Calculated properties

According to r2SCAN+U, Cu6B12O25 (P1, #1) has a density of 4.04 g/cm³ and an energy above competing phases of 42 meV/atom.
According to r2SCAN+rVV10, CuSc2O4 (C2/c) has a density of 4.27 g/cm³, an energy above competing phases of 52 meV/atom and a cohesive energy of 6.39 eV/atom.
At the DFT (r2SCAN) level, Ta3InN6 (C2/m, #12) (no spin) shows a density of 9.24 g/cm³ and a cohesive energy of 6.45 eV/atom.
At the DFT (r2SCAN) level, Cs2MnInF6 (P42/mmc) shows a density of 4.93 g/cm³, an energy above competing phases of 57 meV/atom and a cohesive energy of 4.05 eV/atom.
At the r2SCAN+rVV10 level, SiTe3 (P21/c, #14) shows a density of 4.62 g/cm³, an energy above competing phases of 44 meV/atom and a cohesive energy of 3.10 eV/atom.
According to DFT (r2SCAN), MoMgBaO5 (C2/m, #12) has a density of 4.43 g/cm³, an energy above competing phases of 86 meV/atom and a cohesive energy of 5.68 eV/atom.
According to DFT (r2SCAN), Ta2Sc2N (P4/nmm, #129) has a density of 9.29 g/cm³, an energy above competing phases of 54 meV/atom, a cohesive energy of 6.58 eV/atom and a states at Fermi level of 0.74 per eV per atom.
At the r2SCAN+U level, YMnO5B (P3c1, #158) shows a density of 4.51 g/cm³ and an energy above competing phases of 38 meV/atom.
At the r2SCAN+U level, Co4AsO7 (F-43m, #216) shows a density of 4.91 g/cm³, an energy above competing phases of 251 meV/atom and a states at Fermi level of 0.23 per eV per atom.
At the DFT (r2SCAN) level, Au4RbCs3 (Im-3m, #229) shows a density of 6.95 g/cm³, an energy above competing phases of 13 meV/atom and a cohesive energy of 2.40 eV/atom.
According to r2SCAN+rVV10, MoRuIn2Se6 (P-1, #2) has a density of 6.13 g/cm³, an energy above competing phases of 238 meV/atom, a cohesive energy of 3.83 eV/atom and a states at Fermi level of 0.27 per eV per atom.
According to r2SCAN+U, Li2V3O5 (P41) has a density of 4.54 g/cm³ and an energy above competing phases of 7 meV/atom.
According to r2SCAN+rVV10, PdBiLaS5 (Pmmn, #59) has a density of 5.81 g/cm³, an energy above competing phases of 175 meV/atom and a cohesive energy of 4.23 eV/atom.
According to vdW-DF3-opt2, Ge3As2Te6 (R-3m) has a density of 6.29 g/cm³ and an energy above competing phases of 8 meV/atom. As measured, Ge3As2Te6 (R-3m) has a density of 6.29 g/cm³ (trigonal, X-ray density).
According to r2SCAN+rVV10, RuAu2Se3 (P63/mmc, #194) has a density of 9.73 g/cm³, an energy above competing phases of 341 meV/atom, a cohesive energy of 3.70 eV/atom and a states at Fermi level of 0.68 per eV per atom.
At the r2SCAN+rVV10 level, GeNbSbO5 (P1, #1) shows a density of 5.82 g/cm³, an energy above competing phases of 66 meV/atom and a cohesive energy of 5.57 eV/atom.